Simulation summary

Task: estimate the DFT-r2SCAN result for Cs2KSc3Te6 (cesium potassium scandium telluride) (C2/m) (remark: without LO-TO splitting).
Answer: highest Γ-point phonon frequency 235 cm^-1

Q: What does PET-OMAD-S (machine-learned potential) give for Ag2CaPbBr6 (silver calcium lead bromide) (R3)?
A: The Voigt–Reuss–Hill shear modulus is 6.57 GPa, the Hill-averaged Young's modulus is 18.44 GPa, the stiffness matrix element C11 is 39.20 GPa, the stiffness matrix element C12 is 26.65 GPa, the stiffness matrix element C13 is 28.48 GPa and the stiffness matrix element C33 is 40.51 GPa.